Within r2SCAN on r2SCAN+rVV10 geometries, an F atom (bonded to Nb; F-Nb 1.89 Å; one of 4 alike) of intact adsorbed NbF5 on adsorbate-free Cu (111) facet (adsorbed at a surface density of 1.14 × 10¹⁴ per cm²) is found to have a Bader charge of F (ground state) of -0.66 e, a Bader charge of F (with the core hole, counting its charge) of -0.02 e and an adsorbate's gain of Bader electrons with the core hole (which overstates the charge transfer) of 0.67.
Within PBEsol ΔSCF on r2SCAN+rVV10 geometries, a Ga atom (in a molecule with no bond to the surface; bonded to 2 C) of intact adsorbed GaMe3 on adsorbate-free β-Si3N4(10-10) (adsorbed at a surface density of 0.76 × 10¹⁴ per cm²) (remark: not checked against measurements; partly dissociated, with a bond stretched by over 18%; at best metastable, as a reacted form is lower; less sure, as electrons probably drifted into a level that the hole pulls down; a charge-transfer final state, so the main line may lie higher) is found to have a core-level Ga 2p3/2 binding-energy shift (relative to Ga bonded to 3 C in gaseous GaMe3) of 2.15 eV.
An O atom (bonded to 1 In and 2 Ga; 2.95 Å from the defect) at an O vacancy (charge +2; the missing O was bonded to 2 Ga; nearest metals Ga at 1.9 Å, Ga at 2.7 Å, Ga at 2.8 Å, In at 2.8 Å and Ga at 3.1 Å) in amorphous In-Ga oxide (In:Ga = 1:2) was studied in HSE06 on r2SCAN geometries (remark: such values missed their lab check; a learned potential made the glass), where its quadrupole coupling C_Q of ¹⁷O equals 4.75 MHz.
Within PBEsol ΔSCF on r2SCAN+rVV10 geometries, an O atom (in a molecule with no bond to the surface; bonded to C; one of 2 alike) of intact adsorbed CoCp(CO)2 on hydroxyl-covered (0001) face of alpha-Al2O3 bearing 15.3 bridged OH groups per square nanometre (adsorbed at a surface density of 0.73 × 10¹⁴ per cm²) (remark: not checked against measurements) is found to have a core-level O 1s binding-energy shift (relative to O bonded to C in gaseous CoCp(CO)2) of -0.74 eV.
WF6 adsorbed on GaN(10-10), with one OH on each top Ga and one H on each top N (coverage 1.01 per nm², reacted: WOF6 (with O from the surface, on Ga)) was studied in HSE06-D3//r2SCAN+rVV10 (remark: not checked against measurements; other products may be lower), where its reactive adsorption energy from the gas (negative if exothermic) equals -1.41 eV.
Within PBEsol ΔSCF on r2SCAN+rVV10 geometries, a surface Ti atom (bonded to 5 N, and to N of the adsorbate; 1.1 Å below the adsorbate-free surface's top heavy atom; one of 2 alike) beside adsorbed atomic N on TiN(111), with a full layer of NH in the places of the next N (coverage 1.08 per nm²) (remark: its lab check passed, but had no case like this; an idealized termination; its calibration, in a metal, may not carry over; a bond of the surface opens) is found to have a core-level Ti 2p3/2 binding energy (from the Fermi level, calibrated to one measured line) of 454.68 eV.
Within r²SCAN, Ge on Al's site next to Li on Al's site in wurtzite AlN [P63mc] (in its lowest form at each charge) (remark: not checked against measurements) is found to have a lowest principal value of the elastic dipole (positive if it expands the crystal) (charge -1, Fermi level at the valence band top) of -2.4 eV, a middle principal value of the elastic dipole (positive if it expands the crystal) (charge -1, Fermi level at the valence band top) of 8.2 eV and a highest principal value of the elastic dipole (positive if it expands the crystal) (charge -1, Fermi level at the valence band top) of 8.5 eV.
Within PBEsol (partly with r2SCAN force constants) + T-matrix and Boltzmann transport, a Na_Ga center in zinc blende GaSb [F-43m] (defect charge -2, off-center Na resembling an interstitial next to a vacancy, scattering by free carriers excluded, 1e20 defects per cm³, at 300 K within the RTA) (remark: the same calculation in r2SCAN missed its lab check on dopants that give free carriers; the defect's scattering is probably a little low; from a small supercell, whose images affect the defect strongly; the host's gap nearly or wholly closes in this functional) is found to have a phonon frequency (below which 50% of the heat is carried) of 0.70 THz and a phonon mean free path (below which 50% of the heat is carried) of 400 nm.
a shorted capacitor of tetragonal (P4mm) BaTiO3 (001) between Pt(001) electrodes (17 cation planes thick, ending in BaO, fcc Pt strained to fit the film, abrupt single-domain model, with Sr in place of all the outermost cations at its top interface, polarized away from the top interface) was studied in RPBE on r2SCAN+rVV10 geometries (remark: the same calculation in HSE06 missed its lab check), where its electron barrier (interface that the polarization points away from) equals 0.78 eV, its electron barrier (interface that the polarization points toward) equals 1.00 eV, its hole barrier (interface that the polarization points away from) equals 1.14 eV and its hole barrier (interface that the polarization points toward) equals 0.91 eV.
initially bare ZrN(100), after replacing 7.2 N per nm² by 3 F each (simulation cell with a 0.84 nm² cross-section parallel to the surface) was studied in r2SCAN+rVV10 (remark: a rebuilt layer, which a real surface needn't reach), where its mean Bader charge before the modification (surface Zr bonded to 1 F of the added atoms) equals 1.91 e, its mean Bader charge after the modification (surface Zr bonded to 1 F of the added atoms) equals 2.06 e, its mean length of the intact back bonds to N before the modification (surface Zr bonded to 1 F of the added atoms) equals 2.288 Å and its mean length of the intact back bonds to N after the modification (surface Zr bonded to 1 F of the added atoms) equals 2.267 Å.
the loss of one O atom from adsorbed COOH to the Rh(100) surface, leaving COH* and O* was studied in r2SCAN+rVV10//rev-vdW-DF2 (remark: not checked against measurements), where its reaction energy (each species adsorbed separately) equals 0.03 eV.
Within DLPNO-CCSD(T)/CBS//B3LYP-D4 plus ωB97M-V/SMD solvation, the Si(OH)3-H + H2O2 + F⁻ reaction in water oxidizing the Si-H bond (3 extra waters included explicitly, relative to the preassociated etchant at 1 M, multistep oxidation path) (remark: this method missed its lab check) is found to have a Gibbs energy of the reactant complex relative to the separated reactants (25 °C) of 6.9 kJ/mol, a Gibbs energy of the first transition state relative to the separated reactants (Si-O forms and 3 H transfers, 25 °C) of 87.4 kJ/mol, a Gibbs energy of the intermediate relative to the separated reactants (adduct, 25 °C) of 49.7 kJ/mol, a Gibbs energy of the second transition state relative to the separated reactants (H-O forms, Si-H breaks, O-O breaks and H transfer, 25 °C) of 90.3 kJ/mol and a Gibbs energy of the product complex relative to the separated reactants (25 °C) of -451.7 kJ/mol.
a single O adatom on a MoSe2 monolayer was studied in rev-vdW-DF2 (remark: not checked against measurements), where its adsorption energy from the free atom (negative if bound) equals -3.125 eV.
Within r²SCAN, the recoil ejection of O from the surface of (111) face of Cu2O with no adsorbed species (primary knock-on atom O, 0.01 Å deeper than the outermost atom, 3 O–Cu bonds to the slab, directed along the normal toward vacuum, 1.24 nm² cell, 0 K) (remark: not checked against measurements) is found to have a frozen-atom removal energy (to take neutral O far away with every atom frozen) of 6.65 eV.
gaseous HfF4(NCMe) (name: (acetonitrile)tetrafluorohafnium) was studied in binary-encounter-Bethe (BEB) theory on G0W0 levels//ωB97X-D3(BJ) (remark: not checked against measurements), where its total electron-impact ionization cross section at 15 eV equals 0.255 Å², its total electron-impact ionization cross section at 20 eV equals 2.77 Å², its total electron-impact ionization cross section at 30 eV equals 7.27 Å², its total electron-impact ionization cross section at 50 eV equals 11.9 Å², its total electron-impact ionization cross section at 70 eV equals 13.7 Å² and its total electron-impact ionization cross section at 100 eV equals 14.4 Å².
Within r2SCAN+rVV10, perovskite BaZrO3 with 2 Nd for Ba and 1 Ba vacancy in 8 formula units (lowest arrangement found, stress-free, space group Pmm2) (remark: not checked against measurements) is found to have a largest displacement of O from its ideal site of 0.55 Å.
Within r2SCAN ΔSCF on r2SCAN+rVV10 geometries, a surface Hf atom (bonded to 6 O and N, and to F of the adsorbate; 1.4 Å below the adsorbate-free surface's top heavy atom) beside reacted XeF2 (split into Xe (with no bond to the surface) and 2 × F (on Hf)) on aminated monoclinic HfO2(001) with 3.8 × 10¹⁴ cm⁻² bridging NH2 and 3.8 × 10¹⁴ cm⁻² bridging OH (adsorbed at a surface density of 0.95 × 10¹⁴ per cm²) (remark: its lab check passed, but had no case like this; the surface is metastable, as it has a lower form; other products may be lower; less sure for a transition metal in a compound) is found to have a core-level Hf 4f7/2 binding-energy shift (relative to the substrate's own line) of 0.22 eV, an initial-state part of the Hf 4f7/2 shift (relative to the substrate's own line) of 0.07 eV and a final-state (screening) part of the Hf 4f7/2 shift (relative to the substrate's own line) of 0.15 eV.
Within r2SCAN+rVV10, a lone Ni ad-atom on Mg(0001) (remark: this method missed its lab check on barriers; the adatom is metastable, as it's lower once it enters or rearranges the surface) is found to have a hopping diffusion barrier in the easiest direction of 0.078 eV.
CH on S's site in free-standing monolayer GaS was studied in rev-vdW-DF2 (remark: a lower bound, as the guest's own compounds aren't counted; not checked against measurements), where its formation energy when neutral (Ga-rich, with C from graphite and H from H2 gas) equals 1.74 eV and its formation energy when neutral (S-rich, with C from graphite and H from H2 gas) equals 3.02 eV.
Within PBEsol on HSE06 geometries, Ge_La-N_O in hexagonal La2O3 [P-3m1] (charge +3, spin 1/2, on the O site with 4 La at a mean 2.39 Å, about C1 symmetry, nucleus: La with 7 O at 2.39 to 2.75 Å, 5.37 Å from the atom with the most spin) is found to have a net spin on the atom (in its Voronoi cell) of 0.003 electrons.
Within rev-vdW-DF2, Al(C2H5)3 adsorbed on the Al-terminated NiAl(100) surface (remark: this method missed its lab check on binding energies; some starts fell apart, so it may be short-lived) is found to have a harmonic free energy of adsorption at 10 Pa (200 °C) of -0.09 eV, a harmonic free energy of adsorption at 10 Pa (300 °C) of 0.20 eV and a harmonic free energy of adsorption at 10 Pa (400 °C) of 0.49 eV.
C_As-V_As in zinc blende GaAs [F-43m] (net magnetization 1 μB (q = +1), 0 μB (q = 0)) was studied in HSE06 + one-dimensional multiphonon theory (remark: one charge is never the lowest (negative U); one vibration describes it poorly; such values missed their lab check badly, and real capture can be far faster), where its direct multiphonon capture cross-section at 300 K (hole capture at charge 0) equals 3.2e-18 cm², its direct multiphonon capture cross-section at 150 K (hole capture at charge 0) equals 4.8e-21 cm², its direct multiphonon capture cross-section at 450 K (hole capture at charge 0) equals 2.5e-17 cm², its direct multiphonon capture coefficient at 300 K (hole capture at charge 0) equals 5e-11 cm³/s and its activation energy of the capture cross-section near 300 K (hole capture at charge 0) equals 0.16 eV.
C_O-F_O in α-quartz SiO2 (net magnetization 0 μB (q = +1), 1 μB (q = 0)) was studied in DD-r2SCAN, where its mass-weighted displacement ΔQ between the charge states (+1/0) equals 2.27 amu^½ Å and its largest displacement of an atom between the charge states (+1/0) equals 0.22 Å.
Within LAK on r2SCAN geometries, an O vacancy holding one H (charge 0; as H on metal; the missing O was bonded to 2 Ga and 1 Zn; nearest metals Ga at 1.6 Å, Zn at 1.8 Å, Ga at 3.0 Å, Zn at 3.3 Å and Ga at 3.4 Å) in amorphous Ga-Zn mixed oxide with a molar Ga-to-Zn ratio of 2:1 (remark: not checked against measurements; a learned potential made the glass; this form is never the stable one in HSE06) is found to have a standard deviation of the whole ESR pattern from In, Ga and H hyperfine splittings of 66.2 mT, a standard deviation of the whole ESR pattern from In, Ga and H hyperfine splittings (without the nucleus that adds most) of 31.6 mT and a participation ratio of the spin (as a share of a cell of about 170 atoms) of 0.045.